First-principles data

[r2SCAN on r2SCAN+rVV10 geometries] hydroxylated anatase TiO2(001), with 4.7 terminal OH per nm², surface Ti atom (bonded to 4 O, and to O of the adsorbate; 1.5 Å below the adsorbate-free surface's top heavy atom) beside reacted MeCHO (turned into C2H5O2 (with OH from the slab, on Ti)), coverage 0.78 per nm² (remark: the real surface's full reconstruction is left out; other products may be lower): atoms-in-molecules (AIM) charge on Ti in the ground state = 2.27 e, Bader charge of Ti with the core hole (hole charge included) = 2.07 e
[r2SCAN on r2SCAN+rVV10 geometries] Ir(111) with one fcc-bound O atom per four top-layer Ir atoms (2×2 periodicity), Ti atom (bonded to 4 O, and to O of the surface) of intact adsorbed Ti(OMe)4, surface coverage 0.98 nm⁻² (remark: a bond of the surface opens): atoms-in-molecules (AIM) charge on Ti in the ground state = 2.19 e, Bader charge of Ti with the core hole (hole charge included) = 1.91 e, screening electrons gained by the adsorbate with the core hole (Bader count, which overstates charge transfer) = 1.01
[r²SCAN] interstitial Ti solute atom in organically modified silicate glass (SiCOH) with two methyl groups to every three Si, charge +1 e, most stable site in each amorphous cell, cell-averaged (remark: the glass is a bond-switching model): Ti Bader charge = 1.80 e, N↑ − N↓ = 1 Bohr magnetons
[r2SCAN on r2SCAN+rVV10 geometries] hydroxylated monoclinic HfO2(-111), with 2.3 terminal OH and 2.3 bridging OH per nm², Ti atom (bonded to 4 F, and to 2 O of the surface) of intact adsorbed TiF4, coverage 0.76 per nm²: atoms-in-molecules (AIM) charge on Ti in the ground state = 2.43 e
[r²SCAN] Ag (space group Fm-3m), substitutional Ti on the Ag site at the maximum of the generalized stacking fault energy (GSFE) curve for 1/6[11-2] slip on the (111) plane: Bader charge of Ti at the site nearest the fault plane = 1.30 e, dNN(Ti), site closest to fault plane = 2.832 Å, Bader charge of Ti far from the fault = 1.31 e, nearest-neighbor distance of Ti far from the fault = 2.898 Å, relaxation volume at a bulk-like site far from the fault plane = 0.4 Å³
[r2SCAN on r2SCAN+rVV10 geometries] bare, unpassivated (100) TiN, surface Ti atom (bonded to 5 N, and to C of the adsorbate; 0.1 Å above the adsorbate-free surface's top heavy atom) beside intact adsorbed CH3, surface coverage 0.86 nm⁻²: atoms-in-molecules (AIM) charge on Ti in the ground state = 1.93 e, Bader charge of Ti with the core hole (hole charge included) = 1.55 e
[r²SCAN] N₃Ta₄ (space group I4/mmm), Ti replacing Ta, NaCl-type lattice with ordered vacancies, most favourable of the nonequivalent sites: net Bader charge of titanium = 1.57 e, local magnetic moment on Ti = 0 Bohr magnetons, Ω_rel = -1.7 Å³, minimum Ti-N distance = 2.16 Å
[r2SCAN on r2SCAN+rVV10 geometries] clean Mo(110), Ti atom (in Br4Ti; bonded to 4 Br, and to 4 Mo of the surface) of reacted TiBr4 (split into Br2Ti (on Mo) and 2 × Br (on Mo)), surface coverage 0.89 nm⁻² (remark: other products may be lower): atoms-in-molecules (AIM) charge on Ti in the ground state = 1.26 e, Bader charge of Ti with the core hole (hole charge included) = 0.89 e, screening electrons gained by the adsorbate with the core hole (Bader count, which overstates charge transfer) = 1.29
[r2SCAN on r2SCAN+rVV10 geometries] bare C54-TiSi2(001), surface Ti atom (bonded to 7 Si, and to O of the adsorbate; 0.1 Å below the adsorbate-free surface's top heavy atom; one of 2 alike) beside reacted SO2 (split into 2 × O (on Si and Ti) and S (on Si and Ti)), coverage 0.64 per nm² (remark: the thin slab distorts; the surface is metastable, as it has a lower form; other products may be lower): atoms-in-molecules (AIM) charge on Ti in the ground state = 1.28 e, Bader charge of Ti with the core hole (hole charge included) = 0.89 e, range of initial-state Ti 2p3/2 core-level shifts among like atoms (max − min) = 0.17 eV